Relaxed structures from a DFT study of P substituting for Si at the coincidence interface of tetragonal MoSi2(110) with N-terminated TiN(111)

They can include metastable forms and reference structures, such as a clean host or a free molecule. Learned potentials proposed many of the starting structures, and made any amorphous part.

A periodic cell (Mo26N36PSi51Ti27), relaxed in r2SCAN with the first 30 atoms held:
141
Lattice="9.0347 0 0 4.4959 7.8367 0 1.022 0.5919 23.6454" pbc="T T T"
Ti 1.481 0.875 19.153
Ti 4.508 0.895 19.246
Ti 7.517 0.874 19.198
Ti 2.994 3.488 19.2
Ti 5.972 3.499 19.177
Ti 9.009 3.476 19.153
Ti 4.486 6.066 19.177
Ti 10.533 6.091 19.246
Ti 7.482 6.087 19.255
N 4.514 2.606 20.216
N 9.011 5.101 20.225
N 6.029 5.245 20.211
N 12.02 5.245 20.216
N 7.388 7.903 20.225
N 10.524 2.616 20.314
N 10.594 7.89 20.313
N 7.52 2.629 20.369
N 13.536 7.84 20.369
Mo 9.047 1.76 21.849
Si 6.799 3.035 22.034
Si 11.227 3.023 22.005
Si 9.047 4.551 21.963
Si 13.53 7.013 22.034
Si 6.929 8.209 21.963
Si 11.17 8.223 22.036
Mo 4.515 1.828 22.251
Mo 6.718 5.645 22.257
Mo 11.346 5.633 22.251
Si 4.536 4.381 22.397
Si 8.975 6.952 22.472
Si 6.919 0.519 0.716
Si 9.108 1.788 0.66
Mo 6.884 3.101 0.741
Mo 4.602 7.043 0.742
Si 2.361 0.531 0.77
Si 4.626 1.799 0.771
Mo 2.346 3.105 0.819
Si 4.638 4.432 0.824
Si 9.156 4.398 0.769
Si 11.383 5.732 0.771
Mo 9.15 7.045 0.816
Si 6.846 5.71 0.863
Mo 3.505 1.147 3.041
Mo 8.023 1.153 3.016
Si 5.78 2.463 3.016
Si 10.278 2.458 3.036
Si 3.471 3.748 3.04
Si 8.002 3.746 3.025
Mo 5.748 5.068 3.04
Mo 10.266 5.074 3.044
Si 8.028 6.388 3.046
Si 12.54 6.393 3.015
Si 5.725 7.682 3.029
Si 10.264 7.684 3.046
Si 2.393 0.505 5.306
Si 6.923 0.509 5.296
Si 4.625 1.794 5.292
Si 9.143 1.796 5.31
Mo 2.375 3.096 5.295
Mo 6.892 3.103 5.285
Si 4.63 4.415 5.305
Si 9.156 4.414 5.296
Si 6.87 5.71 5.289
Si 11.395 5.714 5.292
Mo 4.622 7.03 5.289
Mo 9.142 7.035 5.289
Mo 5.749 5.058 7.523
Mo 10.276 5.056 7.513
Si 8.017 6.358 7.518
Si 10.298 7.676 7.533
Mo 3.515 1.15 7.581
Mo 8.043 1.153 7.578
Si 5.776 2.476 7.563
Si 10.282 2.455 7.625
Si 3.468 3.739 7.574
Si 8.02 3.754 7.578
Si 12.542 6.365 7.581
Si 5.744 7.676 7.57
Mo 9.188 6.974 9.648
Si 4.6 4.423 9.737
Si 2.479 0.311 9.787
Si 6.964 0.405 9.842
Si 4.845 1.631 9.84
Mo 2.31 3.181 9.809
Mo 6.855 3.165 9.799
Si 9.155 4.497 9.829
Si 6.909 5.688 9.757
Si 11.378 5.696 9.836
Mo 4.655 6.952 9.801
Si 9.066 1.77 9.994
P 3.62 2.217 11.557
Mo 1.545 1.074 11.909
Mo 8.967 3.375 12.052
Si 6.084 3.556 12.126
Si 9.1 6.971 12.113
Si 4.462 6.168 12.183
N 4.574 2.74 12.912
N 5.836 5.156 12.986
N 7.339 2.72 13.139
N 9.046 5.334 13.061
N 12.17 5.361 13.129
N 7.601 7.69 13.123
N 10.521 2.699 13.192
N 13.597 7.705 13.151
N 10.357 7.779 13.201
Ti 10.626 4.438 14.108
Ti 6.005 1.669 14.248
Ti 8.954 1.736 14.165
Ti 2.929 1.752 14.261
Ti 7.593 4.418 14.328
Ti 6.12 6.997 14.26
Ti 11.928 7.047 14.252
Ti 4.453 4.387 14.394
Ti 9.003 6.957 14.549
N 1.491 0.874 15.466
N 4.486 0.915 15.536
N 7.498 0.883 15.487
N 2.982 3.502 15.488
N 5.988 3.5 15.505
N 9.008 3.497 15.489
N 4.508 6.093 15.537
N 10.549 6.086 15.535
N 7.476 6.094 15.572
Ti 4.495 2.615 16.732
Ti 7.461 2.591 16.695
Ti 10.523 2.639 16.656
Ti 6.041 5.231 16.727
Ti 11.998 5.231 16.732
Ti 13.504 7.844 16.683
Ti 9.011 5.244 16.756
Ti 7.509 7.822 16.764
Ti 10.516 7.856 16.782
N 9.007 1.74 17.927
N 2.977 1.757 17.932
N 7.512 4.345 17.937
N 10.523 4.344 17.942
N 5.98 6.981 17.932
N 12.027 6.986 17.95
N 6.016 1.75 17.96
N 4.486 4.354 17.958
N 9.011 6.97 17.999

A slab (Mo26N36PSi51Ti27, net moment 0.8 μB), relaxed in r2SCAN with the first 30 atoms held:
141
Lattice="9.0347 0 0 4.4959 7.8367 0 0 0 35.65" pbc="T T F"
Ti 1.481 0.875 12.351
Ti 4.508 0.895 12.445
Ti 7.517 0.874 12.396
Ti 2.994 3.488 12.399
Ti 5.972 3.499 12.375
Ti 9.009 3.476 12.351
Ti 4.486 6.066 12.375
Ti 10.533 6.091 12.445
Ti 7.482 6.087 12.453
N 2.892 0.066 13.424
N 4.514 2.606 13.414
N 9.011 5.101 13.424
N 6.029 5.245 13.409
N 12.02 5.245 13.414
N 6.098 0.053 13.511
N 10.524 2.616 13.512
N 0.005 0.003 13.567
N 7.52 2.629 13.567
Mo 9.047 1.76 15.047
Si 2.433 0.372 15.161
Si 6.674 0.386 15.235
Si 2.192 3.023 15.203
Si 6.799 3.035 15.232
Si 9.047 4.551 15.161
Si 4.495 7.013 15.232
Mo 4.515 1.828 15.449
Mo 11.346 5.633 15.449
Mo 6.718 5.645 15.455
Si 4.536 4.381 15.595
Si 8.975 6.952 15.67
N 2.998 0.001 6.501
N 6.01 0.002 6.505
N 9.02 0.001 6.502
N 4.497 2.613 6.504
N 7.507 2.613 6.502
N 10.519 2.613 6.5
N 5.995 5.226 6.502
N 9.007 5.226 6.501
N 12.018 5.227 6.504
Ti 2.991 1.741 7.241
Ti 6 1.741 7.247
Ti 9.014 1.741 7.234
Ti 4.49 4.354 7.247
Ti 7.501 4.354 7.242
Ti 10.512 4.355 7.241
Ti 5.989 6.966 7.242
Ti 9 6.966 7.247
Ti 12.01 6.965 7.247
N 1.497 0.873 8.787
N 4.506 0.868 8.789
N 7.514 0.873 8.792
N 2.989 3.485 8.783
N 6.004 3.486 8.78
N 9.016 3.49 8.787
N 4.491 6.099 8.78
N 7.51 6.104 8.783
N 10.509 6.103 8.789
Ti 3.012 0.008 9.9
Ti 6.017 0.006 9.921
Ti 9.022 0 9.893
Ti 4.508 2.617 9.909
Ti 7.507 2.615 9.893
Ti 10.534 2.622 9.878
Ti 6.01 5.234 9.899
Ti 9.019 5.235 9.899
Ti 12.027 5.234 9.909
N 2.994 1.748 11.124
N 6.013 1.745 11.138
N 9.014 1.742 11.129
N 7.511 4.358 11.121
N 10.519 4.354 11.124
N 5.997 6.973 11.121
N 12.019 6.974 11.138
N 4.494 4.357 11.15
N 9.01 6.972 11.154
Si 10.125 2.385 17.5
Si 3.378 1.129 17.616
Si 7.934 1.117 17.559
Si 5.642 2.397 17.617
Mo 7.9 3.699 17.588
Si 10.174 4.995 17.615
Si 12.4 6.328 17.617
Mo 5.618 7.639 17.588
Mo 3.365 3.703 17.666
Si 5.654 5.029 17.669
Si 7.862 6.308 17.709
Mo 10.166 7.642 17.657
Si 2.241 0.446 19.87
Si 6.775 0.446 19.891
Mo 4.518 1.746 19.888
Mo 9.034 1.754 19.866
Si 2.257 3.062 19.884
Si 6.79 3.065 19.858
Si 4.482 4.35 19.89
Si 9.014 4.349 19.869
Mo 6.76 5.67 19.891
Mo 11.276 5.677 19.887
Si 4.517 6.993 19.858
Si 9.038 6.989 19.897
Si 3.396 1.109 22.146
Si 7.922 1.11 22.125
Si 5.631 2.402 22.138
Si 10.151 2.4 22.149
Mo 3.378 3.711 22.146
Mo 7.898 3.71 22.134
Si 10.166 5.022 22.142
Si 12.401 6.317 22.132
Mo 5.628 7.632 22.139
Mo 10.147 7.631 22.147
Si 5.642 5.022 22.166
Si 7.874 6.317 22.152
Si 2.257 0.432 24.426
Si 6.788 0.452 24.387
Mo 4.51 1.766 24.403
Mo 9.036 1.76 24.39
Si 6.771 3.065 24.405
Si 4.49 4.358 24.444
Si 8.993 4.36 24.402
Mo 6.754 5.662 24.404
Mo 11.283 5.667 24.401
Si 4.511 6.982 24.402
Si 9.031 6.987 24.403
Si 2.259 3.061 24.462
Si 5.644 2.42 26.649
Mo 7.889 3.728 26.615
Si 10.142 5.076 26.562
Mo 5.647 7.601 26.6
Mo 10.171 7.64 26.576
Si 3.509 1.057 26.667
Si 7.903 1.096 26.674
Si 10.067 2.299 26.678
Mo 3.362 3.736 26.736
Si 5.622 5.022 26.738
Si 12.426 6.34 26.653
Si 7.9 6.346 26.758
Mo 9.909 3.826 28.634
Si 9.933 6.314 28.637
Mo 2.314 1.637 28.685
Si 7.693 5.004 28.836
Si 6.509 6.95 28.834
P 3.276 3.753 29.133

A slab (Mo26N36PSi51Ti27), relaxed in r2SCAN with the first 30 atoms held:
141
Lattice="9.0347 0 0 4.4959 7.8367 0 0 0 35.65" pbc="T T F"
Ti 1.481 0.875 12.351
Ti 4.508 0.895 12.445
Ti 7.517 0.874 12.396
Ti 2.994 3.488 12.399
Ti 5.972 3.499 12.375
Ti 9.009 3.476 12.351
Ti 4.486 6.066 12.375
Ti 10.533 6.091 12.445
Ti 7.482 6.087 12.453
N 2.892 0.066 13.424
N 4.514 2.606 13.414
N 9.011 5.101 13.424
N 6.029 5.245 13.409
N 12.02 5.245 13.414
N 6.098 0.053 13.511
N 10.524 2.616 13.512
N 0.005 0.003 13.567
N 7.52 2.629 13.567
Mo 9.047 1.76 15.047
Si 2.433 0.372 15.161
Si 6.674 0.386 15.235
Si 2.192 3.023 15.203
Si 6.799 3.035 15.232
Si 9.047 4.551 15.161
Si 4.495 7.013 15.232
Mo 4.515 1.828 15.449
Mo 11.346 5.633 15.449
Mo 6.718 5.645 15.455
Si 4.536 4.381 15.595
Si 8.975 6.952 15.67
N 2.998 0.002 6.501
N 6.01 0.002 6.505
N 9.02 0.001 6.502
N 4.497 2.613 6.504
N 7.507 2.613 6.502
N 10.519 2.613 6.5
N 5.995 5.226 6.502
N 9.007 5.226 6.501
N 12.018 5.227 6.504
Ti 2.991 1.741 7.242
Ti 6 1.741 7.247
Ti 9.014 1.741 7.234
Ti 4.49 4.354 7.247
Ti 7.501 4.354 7.242
Ti 10.512 4.355 7.242
Ti 5.989 6.966 7.242
Ti 9 6.966 7.247
Ti 12.01 6.965 7.247
N 1.497 0.873 8.787
N 4.506 0.868 8.789
N 7.514 0.873 8.792
N 2.989 3.485 8.783
N 6.004 3.486 8.78
N 9.016 3.491 8.787
N 4.491 6.099 8.78
N 7.51 6.104 8.783
N 10.509 6.103 8.789
Ti 3.012 0.008 9.9
Ti 6.017 0.006 9.92
Ti 9.022 0 9.893
Ti 4.508 2.617 9.909
Ti 7.507 2.615 9.893
Ti 10.533 2.622 9.878
Ti 6.01 5.234 9.899
Ti 9.019 5.235 9.899
Ti 12.027 5.234 9.91
N 2.994 1.747 11.124
N 6.013 1.745 11.139
N 9.014 1.741 11.129
N 7.511 4.358 11.121
N 10.519 4.354 11.124
N 5.997 6.973 11.121
N 12.019 6.974 11.139
N 4.494 4.357 11.151
N 9.01 6.972 11.155
Si 10.125 2.385 17.498
Si 3.378 1.129 17.613
Si 7.934 1.116 17.556
Si 5.642 2.396 17.615
Mo 7.9 3.697 17.592
Si 10.173 4.995 17.613
Si 12.399 6.328 17.614
Mo 5.618 7.639 17.592
Mo 3.365 3.703 17.669
Si 5.655 5.029 17.668
Si 7.862 6.307 17.709
Mo 10.165 7.641 17.662
Si 2.241 0.445 19.866
Si 6.773 0.444 19.89
Mo 4.517 1.746 19.893
Mo 9.033 1.753 19.871
Si 2.258 3.061 19.881
Si 6.789 3.064 19.855
Si 9.013 4.348 19.866
Si 4.484 4.35 19.889
Mo 6.76 5.669 19.895
Mo 11.276 5.676 19.892
Si 4.516 6.991 19.856
Si 9.037 6.988 19.9
Si 3.401 1.109 22.144
Si 7.913 1.104 22.119
Si 5.63 2.4 22.137
Si 10.15 2.398 22.136
Mo 7.893 3.712 22.137
Si 10.168 5.024 22.137
Si 12.399 6.316 22.132
Mo 5.628 7.626 22.137
Mo 3.382 3.713 22.15
Si 5.642 5.021 22.173
Si 7.874 6.314 22.161
Mo 10.145 7.629 22.157
Si 2.248 0.429 24.388
Si 6.77 0.444 24.438
Mo 9.027 1.749 24.364
Mo 4.511 1.766 24.416
Si 2.291 3.081 24.439
Si 6.77 3.062 24.393
Si 8.999 4.358 24.367
Mo 6.756 5.667 24.433
Mo 11.292 5.662 24.406
Si 4.511 6.979 24.38
Si 9.035 6.992 24.429
Si 4.496 4.356 24.478
Si 10.082 2.362 26.502
Si 10.082 5.126 26.52
Si 3.461 0.997 26.576
Mo 7.917 3.722 26.587
Mo 5.639 7.641 26.601
Mo 10.175 7.638 26.611
Si 7.913 1.111 26.712
Si 5.672 2.452 26.699
Mo 3.329 3.695 26.731
Si 12.474 6.322 26.653
Si 5.666 5.028 26.834
Si 7.902 6.334 26.839
Mo 2.059 1.522 28.549
Mo 9.887 3.71 28.526
P 11.214 5.738 28.515
Si 4.509 1.694 28.638
Si 7.631 4.845 28.881
Si 6.526 6.84 28.887

A slab (Mo26N36PSi51Ti27, net moment 1 μB), relaxed in r2SCAN with the first 30 atoms held:
141
Lattice="9.0347 0 0 4.4959 7.8367 0 0 0 35.65" pbc="T T F"
Ti 1.481 0.875 12.351
Ti 4.508 0.895 12.445
Ti 7.517 0.874 12.396
Ti 2.994 3.488 12.399
Ti 5.972 3.499 12.375
Ti 9.009 3.476 12.351
Ti 4.486 6.066 12.375
Ti 10.533 6.091 12.445
Ti 7.482 6.087 12.453
N 2.892 0.066 13.424
N 4.514 2.606 13.414
N 9.011 5.101 13.424
N 6.029 5.245 13.409
N 12.02 5.245 13.414
N 6.098 0.053 13.511
N 10.524 2.616 13.512
N 0.005 0.003 13.567
N 7.52 2.629 13.567
Mo 9.047 1.76 15.047
Si 2.433 0.372 15.161
Si 6.674 0.386 15.235
Si 2.192 3.023 15.203
Si 6.799 3.035 15.232
Si 9.047 4.551 15.161
Si 4.495 7.013 15.232
Mo 4.515 1.828 15.449
Mo 11.346 5.633 15.449
Mo 6.718 5.645 15.455
Si 4.536 4.381 15.595
Si 8.975 6.952 15.67
N 2.998 0.002 6.501
N 6.01 0.002 6.505
N 9.02 0.001 6.502
N 4.497 2.613 6.504
N 7.507 2.613 6.502
N 10.519 2.613 6.5
N 5.996 5.226 6.502
N 9.007 5.226 6.501
N 12.018 5.227 6.504
Ti 2.991 1.741 7.241
Ti 6 1.741 7.247
Ti 9.014 1.741 7.234
Ti 4.49 4.354 7.247
Ti 7.501 4.354 7.242
Ti 10.512 4.355 7.241
Ti 5.989 6.966 7.242
Ti 9 6.966 7.247
Ti 12.01 6.965 7.248
N 1.497 0.873 8.787
N 4.506 0.868 8.789
N 7.514 0.873 8.792
N 2.989 3.485 8.783
N 6.004 3.486 8.78
N 9.016 3.491 8.787
N 4.491 6.099 8.78
N 7.51 6.104 8.783
N 10.509 6.103 8.789
Ti 3.012 0.008 9.9
Ti 6.017 0.006 9.921
Ti 9.022 0 9.893
Ti 4.508 2.617 9.909
Ti 7.507 2.615 9.893
Ti 10.534 2.622 9.878
Ti 6.01 5.234 9.899
Ti 9.019 5.235 9.899
Ti 12.027 5.234 9.909
N 2.994 1.748 11.124
N 6.013 1.745 11.138
N 9.014 1.742 11.129
N 7.511 4.358 11.121
N 10.519 4.354 11.124
N 5.997 6.973 11.121
N 12.019 6.974 11.139
N 4.494 4.357 11.151
N 9.01 6.972 11.155
Si 10.125 2.385 17.5
Si 3.378 1.129 17.615
Si 7.934 1.116 17.558
Si 5.641 2.396 17.616
Mo 7.9 3.698 17.589
Si 10.174 4.995 17.614
Si 12.399 6.328 17.616
Mo 5.618 7.639 17.59
Mo 3.364 3.702 17.666
Si 5.654 5.029 17.668
Si 7.862 6.307 17.709
Mo 10.165 7.642 17.658
Si 2.239 0.446 19.87
Si 6.775 0.446 19.89
Mo 4.517 1.746 19.89
Mo 9.033 1.754 19.868
Si 2.256 3.061 19.882
Si 6.79 3.064 19.857
Si 4.481 4.349 19.888
Si 9.013 4.348 19.869
Mo 6.759 5.67 19.891
Mo 11.275 5.676 19.889
Si 4.516 6.993 19.858
Si 9.038 6.989 19.897
Si 3.395 1.109 22.147
Si 7.921 1.111 22.127
Si 5.63 2.401 22.138
Si 10.149 2.4 22.148
Mo 3.377 3.71 22.147
Mo 7.896 3.711 22.136
Si 10.166 5.023 22.141
Si 7.872 6.317 22.149
Si 12.4 6.317 22.132
Mo 5.627 7.633 22.142
Mo 10.147 7.63 22.149
Si 5.641 5.023 22.161
Si 2.253 0.434 24.437
Si 6.787 0.452 24.393
Mo 4.511 1.761 24.405
Mo 9.031 1.763 24.396
Si 6.77 3.066 24.408
Si 4.488 4.355 24.43
Si 8.989 4.363 24.398
Mo 6.755 5.665 24.402
Mo 11.285 5.668 24.405
Si 4.508 6.986 24.402
Si 9.036 6.989 24.396
Si 2.257 3.06 24.457
Mo 7.874 3.754 26.634
Si 10.129 5.063 26.557
Mo 5.648 7.594 26.621
Mo 10.184 7.626 26.583
Si 3.526 1.07 26.684
Si 7.912 1.107 26.682
Si 10.083 2.315 26.67
Si 5.64 2.407 26.662
Mo 3.368 3.732 26.71
Si 5.606 4.991 26.682
Si 12.431 6.331 26.662
Si 7.898 6.38 26.71
Mo 9.898 3.823 28.64
Si 10.183 6.259 28.638
Mo 2.307 1.617 28.675
Si 7.736 5.088 28.804
P 6.561 6.982 28.799
Si 3.311 3.819 29.159

A slab (Mo26N36PSi51Ti27, net moment 1.1 μB), relaxed in r2SCAN with the first 30 atoms held:
141
Lattice="9.0347 0 0 4.4959 7.8367 0 0 0 35.65" pbc="T T F"
Ti 1.481 0.875 12.351
Ti 4.508 0.895 12.445
Ti 7.517 0.874 12.396
Ti 2.994 3.488 12.399
Ti 5.972 3.499 12.375
Ti 9.009 3.476 12.351
Ti 4.486 6.066 12.375
Ti 10.533 6.091 12.445
Ti 7.482 6.087 12.453
N 2.892 0.066 13.424
N 4.514 2.606 13.414
N 9.011 5.101 13.424
N 6.029 5.245 13.409
N 12.02 5.245 13.414
N 6.098 0.053 13.511
N 10.524 2.616 13.512
N 0.005 0.003 13.567
N 7.52 2.629 13.567
Mo 9.047 1.76 15.047
Si 2.433 0.372 15.161
Si 6.674 0.386 15.235
Si 2.192 3.023 15.203
Si 6.799 3.035 15.232
Si 9.047 4.551 15.161
Si 4.495 7.013 15.232
Mo 4.515 1.828 15.449
Mo 11.346 5.633 15.449
Mo 6.718 5.645 15.455
Si 4.536 4.381 15.595
Si 8.975 6.952 15.67
N 2.998 0.001 6.501
N 6.01 0.002 6.505
N 9.02 0.001 6.502
N 4.497 2.613 6.504
N 7.507 2.613 6.502
N 10.519 2.613 6.5
N 5.995 5.226 6.502
N 9.007 5.226 6.501
N 12.018 5.227 6.504
Ti 2.991 1.741 7.242
Ti 6 1.741 7.247
Ti 9.014 1.741 7.234
Ti 4.49 4.354 7.247
Ti 7.501 4.354 7.242
Ti 10.512 4.355 7.242
Ti 5.989 6.966 7.242
Ti 9 6.966 7.247
Ti 12.01 6.965 7.247
N 1.497 0.873 8.787
N 4.506 0.868 8.789
N 7.514 0.873 8.792
N 2.989 3.485 8.783
N 6.004 3.486 8.78
N 9.016 3.49 8.787
N 4.491 6.099 8.78
N 7.51 6.104 8.783
N 10.509 6.103 8.789
Ti 3.012 0.008 9.9
Ti 6.017 0.006 9.92
Ti 9.022 0 9.893
Ti 4.508 2.617 9.909
Ti 7.507 2.615 9.893
Ti 10.534 2.622 9.878
Ti 6.01 5.234 9.899
Ti 9.019 5.235 9.899
Ti 12.027 5.234 9.91
N 2.994 1.747 11.124
N 6.013 1.745 11.138
N 9.014 1.742 11.129
N 7.511 4.358 11.121
N 10.519 4.354 11.124
N 5.997 6.973 11.121
N 12.019 6.974 11.138
N 4.494 4.357 11.151
N 9.01 6.972 11.155
Si 10.125 2.385 17.499
Si 3.378 1.129 17.614
Si 7.935 1.116 17.557
Si 5.641 2.396 17.616
Mo 7.9 3.698 17.59
Si 10.174 4.995 17.614
Si 12.399 6.328 17.615
Mo 5.618 7.639 17.591
Mo 3.365 3.703 17.667
Si 5.655 5.029 17.668
Si 7.862 6.307 17.709
Mo 10.165 7.641 17.659
Si 2.241 0.445 19.869
Si 6.775 0.445 19.889
Mo 4.518 1.746 19.892
Mo 9.034 1.754 19.869
Si 2.258 3.061 19.883
Si 6.791 3.064 19.857
Si 4.482 4.35 19.888
Si 9.014 4.348 19.868
Mo 6.76 5.669 19.893
Mo 11.276 5.676 19.891
Si 4.517 6.992 19.856
Si 9.038 6.989 19.897
Si 3.4 1.11 22.147
Si 7.921 1.108 22.124
Si 5.633 2.402 22.136
Si 10.151 2.398 22.145
Mo 7.896 3.71 22.139
Si 10.168 5.023 22.141
Si 12.401 6.317 22.133
Mo 5.628 7.629 22.139
Mo 3.382 3.708 22.153
Si 5.641 5.022 22.164
Si 7.872 6.315 22.152
Mo 10.146 7.634 22.151
Si 2.251 0.428 24.403
Si 6.786 0.451 24.395
Mo 4.498 1.753 24.438
Mo 9.034 1.757 24.383
Si 2.257 3.071 24.448
Si 6.77 3.065 24.406
Si 4.496 4.359 24.448
Si 8.993 4.359 24.398
Mo 6.758 5.665 24.408
Mo 11.284 5.674 24.405
Si 4.511 6.981 24.402
Si 9.035 6.976 24.393
Si 10.059 2.329 26.649
Mo 7.894 3.727 26.611
Si 10.141 5.066 26.563
Mo 5.668 7.617 26.59
Mo 10.153 7.648 26.579
P 3.562 1.052 26.686
Si 7.916 1.094 26.678
Si 5.675 2.443 26.666
Mo 3.382 3.737 26.701
Si 7.901 6.319 26.741
Si 12.441 6.346 26.666
Si 5.621 5.032 26.782
Mo 2.382 1.647 28.595
Mo 9.928 3.807 28.63
Si 10.038 6.28 28.642
Si 7.716 4.999 28.846
Si 6.554 6.965 28.829
Si 3.297 3.942 29.146

A slab (Mo26N36PSi51Ti27, net moment 1 μB), relaxed in r2SCAN with the first 30 atoms held:
141
Lattice="9.0347 0 0 4.4959 7.8367 0 0 0 35.65" pbc="T T F"
Ti 1.481 0.875 12.351
Ti 4.508 0.895 12.445
Ti 7.517 0.874 12.396
Ti 2.994 3.488 12.399
Ti 5.972 3.499 12.375
Ti 9.009 3.476 12.351
Ti 4.486 6.066 12.375
Ti 10.533 6.091 12.445
Ti 7.482 6.087 12.453
N 2.892 0.066 13.424
N 4.514 2.606 13.414
N 9.011 5.101 13.424
N 6.029 5.245 13.409
N 12.02 5.245 13.414
N 6.098 0.053 13.511
N 10.524 2.616 13.512
N 0.005 0.003 13.567
N 7.52 2.629 13.567
Mo 9.047 1.76 15.047
Si 2.433 0.372 15.161
Si 6.674 0.386 15.235
Si 2.192 3.023 15.203
Si 6.799 3.035 15.232
Si 9.047 4.551 15.161
Si 4.495 7.013 15.232
Mo 4.515 1.828 15.449
Mo 11.346 5.633 15.449
Mo 6.718 5.645 15.455
Si 4.536 4.381 15.595
Si 8.975 6.952 15.67
N 2.998 0.001 6.501
N 6.01 0.002 6.505
N 9.02 0.001 6.502
N 4.497 2.613 6.504
N 7.507 2.613 6.502
N 10.519 2.613 6.5
N 5.995 5.226 6.502
N 9.007 5.226 6.501
N 12.018 5.227 6.504
Ti 2.991 1.741 7.242
Ti 6 1.741 7.247
Ti 9.014 1.741 7.234
Ti 4.49 4.354 7.247
Ti 7.501 4.354 7.242
Ti 10.512 4.355 7.242
Ti 5.989 6.966 7.242
Ti 9 6.966 7.247
Ti 12.01 6.965 7.247
N 1.497 0.873 8.787
N 4.506 0.868 8.789
N 7.514 0.873 8.792
N 2.989 3.485 8.783
N 6.004 3.486 8.78
N 9.016 3.491 8.787
N 4.491 6.099 8.78
N 7.51 6.104 8.783
N 10.509 6.103 8.789
Ti 3.012 0.008 9.9
Ti 6.017 0.006 9.92
Ti 9.022 0 9.893
Ti 4.508 2.617 9.909
Ti 7.507 2.615 9.893
Ti 10.533 2.622 9.878
Ti 6.01 5.234 9.899
Ti 9.019 5.235 9.899
Ti 12.027 5.234 9.91
N 2.994 1.747 11.124
N 6.013 1.745 11.139
N 9.014 1.742 11.129
N 7.511 4.358 11.121
N 10.519 4.354 11.124
N 5.997 6.973 11.121
N 12.019 6.974 11.139
N 4.494 4.357 11.151
N 9.01 6.972 11.155
Si 10.125 2.385 17.498
Si 3.379 1.129 17.614
Si 7.934 1.116 17.556
Si 5.642 2.396 17.615
Mo 7.9 3.698 17.591
Si 10.174 4.995 17.613
Si 12.4 6.328 17.616
Mo 5.618 7.639 17.591
Mo 3.365 3.703 17.668
Si 5.655 5.029 17.668
Si 7.862 6.307 17.709
Mo 10.165 7.641 17.66
Si 2.241 0.445 19.866
Si 6.775 0.445 19.888
Mo 4.517 1.745 19.893
Mo 9.035 1.752 19.87
Si 2.259 3.062 19.883
Si 6.789 3.064 19.855
Si 9.014 4.348 19.866
Si 4.483 4.35 19.888
Mo 6.759 5.671 19.894
Mo 11.276 5.676 19.892
Si 4.517 6.992 19.858
Si 9.037 6.988 19.899
Si 3.398 1.109 22.143
Si 7.917 1.108 22.12
Si 5.631 2.402 22.143
Si 10.15 2.399 22.139
Mo 7.893 3.712 22.13
Si 10.169 5.025 22.139
Si 12.399 6.315 22.133
Mo 5.628 7.627 22.145
Mo 3.381 3.715 22.151
Si 5.643 5.021 22.169
Si 7.871 6.314 22.159
Mo 10.148 7.628 22.154
Si 2.265 0.437 24.425
Si 6.777 0.446 24.415
Mo 4.514 1.768 24.409
Mo 9.025 1.765 24.369
Si 2.276 3.061 24.431
Si 6.765 3.071 24.399
Si 8.997 4.352 24.361
Mo 11.268 5.646 24.436
Mo 6.767 5.665 24.431
Si 4.518 6.983 24.384
Si 9.023 7.003 24.395
Si 4.492 4.365 24.473
Si 10.155 2.263 26.561
Mo 7.942 3.73 26.598
P 10.062 5.132 26.554
Si 12.501 6.376 26.642
Mo 5.635 7.62 26.57
Mo 10.195 7.592 26.557
Si 3.557 1.074 26.726
Si 7.918 1.117 26.678
Si 5.653 2.421 26.658
Mo 3.332 3.77 26.731
Si 7.878 6.415 26.788
Si 5.648 5.02 26.896
Mo 9.833 3.743 28.499
Si 11.123 5.879 28.618
Mo 2.236 1.653 28.684
Si 7.664 4.988 28.836
Si 6.439 6.915 28.828
Si 3.284 3.851 29.264
